{"compound": "Mo", "space_group": "Im-3m", "system": "randomly placed Ni atoms on Mo sites, 3.0 per 100 lattice sites", "method": "PBEsol", "minimum Ni–Ni nearest-neighbor distance [Å]": 2.71, "d_min(Ni–Mo) [Å]": 2.66, "minimum Mo–Mo nearest-neighbor distance [Å]": 2.63}